- Tl(0001) on top of YAlO₃(001): r²SCAN+rVV10 (remark: this method failed a lab check: a work of adhesion's change between two substrates) work of separation (WoS) 0.56 J m-2, work of adhesion (capped at twice the metal surface energy) 0.56 J m-2, Young–Dupré contact angle 79 degrees
- PbSn0.5Zr0.5O3/LaScO3 heterostructure grown on PbSn0.5Zr0.5O3(001): a dielectric-dependent hybrid+SOC (remark: this method failed a lab check: barrier for electrons) conduction band offset of LaScO3 with respect to PbSn0.5Zr0.5O3 1.832 eV
- OsRu–HfSiO₄ interface: r²SCAN with HSE06 band edges (remark: a learned potential made the glass; doubtful) p-type Schottky barrier 4.123 eV
- tetragonal ZrSiSe(001) on top of cubic HfO₂(111): r²SCAN+rVV10 smallest cross-interface atomic separation 3.08 Å, interface dipole Δ 0.04 eV
- crystalline Cr₃Be–Al₂O₃ interface: r²SCAN (remark: a learned potential made the glass) Φ_m,vac (separated metal slab) 4.669 eV, work of separation W_sep without relaxation 2.701 J m-2
- Ge substituting for Si at the Ti₅Si₃(0001)/Si(111) interface, 1.95 × 10¹⁴ atoms per square centimeter: HSE06 (remark: another sort of site lies lower; an idealized interface; the same calculation in r2SCAN failed its lab check) Φ_Bn 0.65 eV, hole barrier height 0.51 eV
- Ag(001) on MoSi-ended Mo5Si3(110) (W5Si3 structure): r²SCAN+rVV10 work of separation (WoS) 2.67 J m-2, work of adhesion (capped at twice the metal surface energy) 2.59 J m-2, Young–Dupré contact angle 0 degrees, interfacial separation 2.05 Å
- Au(111) on top of rutile-type GeO₂(110): r²SCAN+rVV10 with HSE06 band edges n-type Schottky barrier 0.57 eV